DFT results

With LAK + Boltzmann transport with a constant mean free path, we obtain for Mg2Ir5GaB2 [P4/mbm] (r2SCAN structure) (remark: not checked against measurements) a transverse orbital magnetoresistance Δρ/ρ (averaged over three axes, with field times mean free path at 100 T nm) of 3.7 %, a transverse orbital magnetoresistance Δρ/ρ (averaged over three axes, with field times mean free path at 1000 T nm) of 77 %, a longitudinal orbital magnetoresistance Δρ/ρ (averaged over three axes, with field times mean free path at 100 T nm) of 2.0 % and a longitudinal orbital magnetoresistance Δρ/ρ (averaged over three axes, with field times mean free path at 1000 T nm) of 37 %.
Calculations on wurtzite AlN with Zn on 12.5% of the cation sites and Hf on 12.5% of the cation sites (stress-free, one quasi-random Al36Zn6Hf6N48 cell) with r²SCAN+rVV10 yield a mean Born effective charge of Al (perpendicular to c) of 2.61 e, a mean Born effective charge of Al (along c) of 2.76 e, a mean Born effective charge of Hf (perpendicular to c) of 3.56 e, a mean Born effective charge of Hf (along c) of 4.13 e, a mean Born effective charge of Zn (perpendicular to c) of 1.81 e and a mean Born effective charge of Zn (along c) of 1.95 e.
With transition-state theory on r²SCAN+rVV10, we obtain for the reaction Cl* + H* → HCl(g) (recombinative desorption; both atoms leave one Ge atom) with both atoms from the first of two neighbouring top atoms that aren't dimerised (GeH-Cl and GeH-H) on otherwise H-covered Si(001)-2×1, with its top two layers of Ge (2.36 nm² slab cell) (remark: this method missed its lab check on barriers) a log10 of the rate constant of crossing the barrier in s⁻¹ (400 °C) of 0.5, a log10 of the rate constant of crossing the barrier in s⁻¹ (600 °C) of 3.6, a log10 of the rate constant of crossing the barrier in s⁻¹ (800 °C) of 5.5 and a log10 of the rate constant of crossing the barrier in s⁻¹ (1000 °C) of 6.8.
With transition-state theory with Eckart tunneling on PBE0-D3(BJ)//ωB97X-D3(BJ), we obtain for the gas-phase reaction Hf(CH3)2Cp2 + cyclo[CH2SiH2CH2SiH2] → Hf(CH2SiH2CH2SiH2CH3)(CH3)Cp2 (second reactant: a molecular model of a carbosilane ring of two Si; surface modeled: a low-k organosilicate) (remark: not checked against measurements; another of the model's groups binds in the highest saddle, which may lie too low) a log10 of the rate constant in cm³ molecule⁻¹ s⁻¹ (100 °C, high-pressure limit) of -38.3, a log10 of the rate constant in cm³ molecule⁻¹ s⁻¹ (200 °C, high-pressure limit) of -33.9, a log10 of the rate constant in cm³ molecule⁻¹ s⁻¹ (300 °C, high-pressure limit) of -31.0 and a log10 of the rate constant in cm³ molecule⁻¹ s⁻¹ (400 °C, high-pressure limit) of -29.0.
With transition-state theory on rev-vdW-DF2//r²SCAN+rVV10 (no better than guessing on published processes), we obtain for the initial uptake of MoCl5 after the inhibitor butyl(dimethylamino)dimethylsilane (100 Pa; a full layer wherever it stays) on bare W(110) versus amorphous Si3N4 with 4.3 NH2 and 4.3 NH per nm² (precursor at 10 Pa) (remark: this method missed its lab check on sticking probabilities; first steps on ideal surfaces, not a film's selectivity; one patch of a glass that a learned potential made; the slab has a lower form; this approach missed its lab check on selectivity; uptake on Si3N4 may be too high; uptake on W(110) is rough) a log10 of the uptake rate on W(110) over that on Si3N4 (250 °C) of 0.0 and a log10 of the uptake rate on W(110) over that on Si3N4 (400 °C) of 0.5.
With RPBE, we obtain for germanium (Ge) [Fd$\bar{3}$m] (under equibiaxial tensile strain in the (111) plane, relaxed along the normal) a mean in-plane true stress (at 12% biaxial strain) of 8.83 GPa, a mean in-plane true stress (at 14% biaxial strain) of 9.30 GPa, a mean in-plane true stress (at 16% biaxial strain) of 9.57 GPa, a mean in-plane true stress (at 18% biaxial strain) of 9.69 GPa, a mean in-plane true stress (at 20% biaxial strain) of 9.68 GPa and a mean in-plane true stress (at 22% biaxial strain) of 9.54 GPa.
With LDA, we obtain for rutile TiO2 with 2 Nd for Ti and 1 O vacancy in 16 formula units (lowest arrangement found, stress-free, space group P1, the ideal rutile cell's axes a ≤ b, single domain at 0 K and fixed strain) (remark: the same calculation in r2SCAN+rVV10 missed its lab check; the rutile cell is partly reconstructed; the rutile cell can't hold a distortion that may lower it; the cell is polar, so this may be a frozen ferroelectric's response; undoped rutile TiO2 comes out much too soft) a mean static permittivity of 73.2, a static permittivity along a of 42.8, a static permittivity along b of 55.3 and a static permittivity along c of 122.
With r²SCAN on HSE06 geometries, we obtain for Hf on In's site next to a vacancy of Ga in InGaZnO4 [P2/m] (Ga and Zn ordered in rows, charge -1, spin 1/2, on the In site with 6 O at a mean 2.19 Å, about C1 symmetry, nucleus: In with 6 O at 2.13 to 2.22 Å, 4.87 Å from the atom with the most spin) a quadrupole coupling eQVzz/h of ¹¹⁵In of 170 MHz and a net spin on the atom (in its Voronoi cell) of 0.000 electrons.
With LDA, we obtain for single-layer NbOCl$_2$ with the NbOI$_2$-type structure (fixed-cell homogeneous polarization reversal path at a biaxial strain of +1%) (remark: not checked against measurements) a switching barrier of 13.61 meV per 8-atom cell.
With r²SCAN on r²SCAN+rVV10 geometries, we obtain for a C atom (bonded to 2 O and C) of intact adsorbed tBuCOOH on hydroxylated monoclinic HfO2(-111), with 2.3 terminal OH and 2.3 bridging OH per nm² (coverage 0.76 per nm²) (remark: at best metastable, as a reacted form is lower; less sure, as electrons probably drifted into a level that the hole pulls down) a Bader charge of C (with the core hole, counting its charge) of 0.50 e and an adsorbate's gain of Bader electrons with the core hole (which overstates the charge transfer) of 0.23.
With HISS, we obtain for hydrogen interstitial defect in amorphous In-Ga-Zn oxide of metal composition In:Ga:Zn = 3:1:1 (168-atom supercell, sample 2) (remark: a learned potential made the glass; the activation energy is too high, to judge by measurements; the highest saddle's energy is only estimated) a long-range migration barrier from the deepest site (charge +1) of 1.57 eV.
Calculations on one Na atom on free-standing monolayer 1H-MoS2 with one Mo vacancy with HSE06+rVV10 on r²SCAN+rVV10 geometries (remark: the same calculation in r2SCAN+rVV10 missed its lab check) yield a binding energy (at its deepest site, against the free atom, positive if bound) of 3.34 eV, an energy relative to the free atom (at the transition state for passing through) of -2.54 eV, an energy relative to an adatom on the pristine sheet (at its deepest site) of -1.88 eV and an energy relative to an adatom on the pristine sheet (at the transition state for passing through) of -1.08 eV.
With r²SCAN, we obtain for an extra Al atom in amorphous La2Si2O7 (charge +3, mean over cells' lowest sites) (remark: this method missed its lab check; a learned potential made the glass) a distance from Al to its nearest atom of 1.73 Å.
With PBE0-D3(BJ)//ωB97X-D3(BJ), we obtain for the gas-phase dissociation MgH(OMe) → MgH + OCH3 (remark: not checked against measurements) a bond dissociation energy at 0 K of 3.85 eV.
Calculations on an O atom (bonded to 3 In and 1 Zn; 3.42 Å from the defect) at interstitial H (charge -1; as a hydroxyl; nearest metals Zn at 2.4 Å, Zn at 2.5 Å, In at 2.5 Å, In at 2.6 Å and In at 2.7 Å) in amorphous In-Zn mixed oxide with a molar In-to-Zn ratio of 1:1 with LAK on r²SCAN geometries (remark: such values missed their lab check; a learned potential made the glass; it may ionize in a larger cell; metals trap two of the electrons, and in HSE06 such forms are almost never as stable as charge +1; includes a lasting rearrangement of the glass) yield a quadrupole coupling C_Q of ¹⁷O of 3.21 MHz.
With r²SCAN, we obtain for a metal with a share of the trapped electrons at interstitial H (charge -1; with two electrons trapped on metals) in amorphous In-Ga-Zn oxide (In:Ga:Zn = 1:2:1) (remark: such values missed their lab check; a learned potential made the glass; some sites may ionize in a larger cell; some sites include a lasting rearrangement of the glass; most sites are probably less stable than at charge +1) a size of the quadrupole coupling C_Q of ⁶⁷Zn (mean over 4 sites where that is Zn) of 22.7 MHz, a size of the quadrupole coupling C_Q of ⁶⁷Zn (lowest of 4 sites where that is Zn) of 14.7 MHz, a size of the quadrupole coupling C_Q of ⁶⁷Zn (highest of 4 sites where that is Zn) of 27.5 MHz and a scatter (1σ) of the size of the quadrupole coupling C_Q of ⁶⁷Zn (over 4 sites where that is Zn) of 5.6 MHz.
With B2GP-PLYP-D3(BJ)//ωB97X-D3(BJ), we obtain for the gas-phase reaction e + AlOF → AlF + O⁺ + 2e (remark: not checked against measurements) a thermochemical threshold energy at 0 K of 17.84 eV.
Calculations on a substitutional molybdenum impurity at the tantalum site (Mo$_{Ta}$) in ferroelectric lithium tantalate [R3c] (at the chemical-potential limit giving the lowest formation energy, Δμ(Mo) = -1.93 eV, Δμ(Ta) = -5.36 eV (elemental references)) with r²SCAN with HSE06 band edges (remark: a lower state may be missing; not checked against measurements) yield a formation energy with Fermi level at valence band top (charge -3) of 15.14 eV.
With r²SCAN+rVV10 with HSE06 band edges, we obtain for chlorine in an interstitial position (Cl$_{i}$) in rhombohedral germanium telluride (remark: a lower state may be missing; this method missed its lab check) a highest stable charge of 0.00 e.
Calculations on C$_2$H$_2$(ads) → 2 CH(ads) on Ir(111) with 3.9 preadsorbed C atoms per nm² (simulation cell of 1.03 nm² in the surface plane) with optB88-vdW//rev-vdW-DF2 (remark: not checked against measurements; the search may have missed a lower arrangement of the layer) yield a reaction energy (each species adsorbed separately) of -0.18 eV.
With DD-r²SCAN, we obtain for F on O's site next to Mg on Al's site in α-Al2O3 [R-3c] (in its lowest form at each charge) (remark: the pair may not be bound; not checked against measurements) a lowest principal value of the elastic dipole (positive if it expands the crystal) (charge -2, Fermi level at the valence band top) of 4.5 eV, a middle principal value of the elastic dipole (positive if it expands the crystal) (charge -2, Fermi level at the valence band top) of 24.6 eV and a highest principal value of the elastic dipole (positive if it expands the crystal) (charge -2, Fermi level at the valence band top) of 28.6 eV.
Calculations on the surface reaction Mo(NH$_3$)Br(ads) → Mo(NH$_2$)Br(ads) + H(ads) on the Mo/N-terminated (001) plane of β-Mo$_2$N with RPBE//rev-vdW-DF2 yield an activation barrier from the adsorbed reactant of 0.93 eV.
With B2GP-PLYP-D3(BJ)//ωB97X-D3(BJ), we obtain for the gas-phase dissociation HfCl(OH)3 → HfCl(OH)2 + OH (remark: not checked against measurements) a bond dissociation energy at 0 K of 5.72 eV.
With optB88-vdW//r²SCAN+rVV10, we obtain for HfI4 adsorbed on a full inhibitor layer of acetylacetone (enol) (bound by Hacac → C5H7O2* + ½ H2; 2.5 per nm²) on clean (0001) surface of ruthenium (lateral cell area: 1.57 nm²) (remark: not checked against measurements) a molecular adsorption energy (negative if bound) of -0.88 eV.